Calculated properties

We ran DFT (PBEsol) on tetragonal (P42/nmc) ZrO2 with In on 6.25% of the cation sites and compensating vacancies on 1.56% of the O sites (clamped to the polar phase's (111) plane at -2% biaxial strain, in its own lowest orientation, one quasi-random Zr30In2O63 cell) (remark: the same calculation in r2SCAN+rVV10 missed its lab check) and found that its relative energy with respect to the ferroelectric Pca2_1 film is -8.4 meV per formula unit.

We ran r²SCAN+rVV10 on Sn-doped orthorhombic Pbcn Hf$_{0.5}$Zr$_{0.5}$O$_{2}$ with 6.25% of cation sites doped (on a (111) polar-phase template at +2% epitaxial strain, in its own energetically favored orientation, one Hf$_{15}$Zr$_{15}$Sn$_{2}$O$_{64}$ quasirandom configuration) (remark: not checked against measurements) and found that its relative energy with respect to the ferroelectric Pca2_1 film is 44.1 meV per formula unit.

We ran r²SCAN+rVV10 on monoclinic ZrO$_{2}$ (P21/c) alloyed with Ti at 12.5% of the metal sites (on a (111) polar-phase template at +2% epitaxial strain, in its own energetically favored orientation, one Zr$_{28}$Ti$_{4}$O$_{64}$ quasirandom configuration) (remark: not checked against measurements; the polar phase is strongly distorted) and found that its relative energy with respect to the ferroelectric Pca2_1 film is -8.3 meV per formula unit.

We ran DFT-LDA on vacancy-compensated Er-doped Pca2₁ ZrO$_{2}$, Er on 6.25% of cation sites and vacancies on 1.56% of O sites (on a (111) polar-phase template at -2% epitaxial strain, in its own energetically favored orientation, one Zr$_{30}$Er$_{2}$O$_{63}$ quasirandom configuration) (remark: not checked against measurements) and found that its relative energy with respect to the ferroelectric Pca2_1 film is -0.6 meV per formula unit.

When Ce-substituted Pca2₁ ZrO$_{2}$, 12.5% of cation sites (on a (001) polar-phase template at -2% epitaxial strain, in its own energetically favored orientation, one Zr$_{28}$Ce$_{4}$O$_{64}$ quasirandom configuration) is calculated with DFT-LDA (remark: not checked against measurements), the relative energy with respect to the ferroelectric Pca2_1 film is -24.5 meV per formula unit.

When Y-doped, O-deficient tetragonal HfO$_{2}$ (P42/nmc) with Y on 12.5% of cation sites and compensating vacancies on 3.12% of O sites (on a (001) polar-phase template at +2% epitaxial strain, in its own energetically favored orientation, one Hf$_{28}$Y$_{4}$O$_{62}$ quasirandom configuration) is calculated with DFT-LDA (remark: the same calculation in r2SCAN+rVV10 missed its lab check; the tetragonal cell is distorted, and is tetragonal only on average), the relative energy with respect to the ferroelectric Pca2_1 film is -3.2 meV per formula unit.

We ran r²SCAN+rVV10 on monoclinic P21/c HfO$_{2}$ with 6.25% cation-site La doping and 1.56% of O sites vacant for charge compensation (on a (001) polar-phase template at 0% epitaxial strain, in its own energetically favored orientation, one Hf$_{30}$La$_{2}$O$_{63}$ quasirandom configuration) (remark: not checked against measurements) and found that its relative energy with respect to the ferroelectric Pca2_1 film is -12.6 meV per formula unit.

We ran DFT-LDA on tetragonal (P42/nmc) HfO2 with Sn on 6.25% of the cation sites (clamped to the polar phase's (111) plane at 0% biaxial strain, in its own lowest orientation, one quasi-random Hf30Sn2O64 cell) (remark: the same calculation in r2SCAN+rVV10 missed its lab check) and found that its relative energy with respect to the ferroelectric Pca2_1 film is 65.6 meV per formula unit.

We ran r²SCAN+rVV10 on vacancy-compensated Be-doped Hf$_{0.5}$Zr$_{0.5}$O$_{2}$ in the antipolar Pbca structure, 3.12% Be on cation sites, 1.56% V_O on O sites (on a (001) polar-phase template at -2% epitaxial strain, in its own energetically favored orientation, one Zr$_{16}$Hf$_{15}$BeO$_{63}$ quasirandom configuration) (remark: not checked against measurements) and found that its relative energy with respect to the ferroelectric Pca2_1 film is -38.9 meV per formula unit.

When Nd-doped, O-deficient tetragonal ZrO$_{2}$ (P42/nmc) with Nd on 6.25% of cation sites and compensating vacancies on 1.56% of O sites (on a (111) polar-phase template at +2% epitaxial strain, in its own energetically favored orientation, one Zr$_{30}$Nd$_{2}$O$_{63}$ quasirandom configuration) is calculated with HSE06 on r²SCAN+rVV10 geometries (remark: the same calculation in r2SCAN+rVV10 missed its lab check; the tetragonal cell is distorted, and is tetragonal only on average), the relative energy with respect to the ferroelectric Pca2_1 film is -14.0 meV per formula unit.

We ran r2SCAN meta-GGA on the tetragonal polymorph of ZrO$_{2}$ (P42/nmc) with cerium replacing 6.25% of the host cations (on a (111) polar-phase template at +1% epitaxial strain, in its own energetically favored orientation, one Zr$_{30}$Ce$_{2}$O$_{64}$ quasirandom configuration) (remark: the same calculation in r2SCAN+rVV10 missed its lab check) and found that its relative energy with respect to the ferroelectric Pca2_1 film is 19.5 meV per formula unit.

When Hf$_{0.5}$Zr$_{0.5}$O$_{2}$ in the polar orthorhombic (Pca2₁) phase with anion-site N (3.12%) and compensating vacancies on 1.56% of the O sites (on a (001) polar-phase template at -2% epitaxial strain, in its own energetically favored orientation, one Hf$_{16}$Zr$_{16}$O$_{61}$N$_{2}$ quasirandom configuration) is calculated with r²SCAN+rVV10 (remark: not checked against measurements), the relative energy with respect to the ferroelectric Pca2_1 film is -26.7 meV per formula unit.

When antipolar orthorhombic HfO$_{2}$ (Pbca) with 3.12% N substitution on the anion sublattice and 1.56% compensating vacancies on the O sublattice (pseudomorphic to the polar phase's (111) plane biaxially strained by 0%, adopting its own minimum-energy orientation, Hf$_{32}$O$_{61}$N$_{2}$ cell) is calculated with r²SCAN+rVV10 (remark: not checked against measurements), the relative energy with respect to the ferroelectric Pca2_1 film is -15.9 meV per formula unit.

When non-polar orthorhombic (Pbcn) HfO2 with uncompensated vacancies on 3.12% of the O sites (clamped to the polar phase's (111) plane at +2% biaxial strain, in its own lowest orientation, Hf32O62 cell) is calculated with r2SCAN meta-GGA (remark: not checked against measurements), the relative energy with respect to the ferroelectric Pca2_1 film is 39.7 meV per formula unit.

When non-polar orthorhombic (Pbcn) Hf0.5Zr0.5O2 (clamped to the polar phase's (011) plane at +3% biaxial strain, in its own lowest orientation, one quasi-random Hf16Zr16O64 cell) is calculated with HSE06 on r²SCAN+rVV10 geometries (remark: not checked against measurements), the relative energy with respect to the ferroelectric Pca2_1 film is 3.7 meV per formula unit.

We ran r2SCAN meta-GGA on ZrO$_{2}$ in the polar orthorhombic (Pca2₁) phase with anion-site N (3.12%) and compensating vacancies on 1.56% of the O sites (pseudomorphic to the polar phase's (001) plane biaxially strained by +2%, adopting its own minimum-energy orientation, Zr$_{32}$O$_{61}$N$_{2}$ cell) (remark: not checked against measurements) and found that its relative energy with respect to the ferroelectric Pca2_1 film is -14.9 meV per formula unit.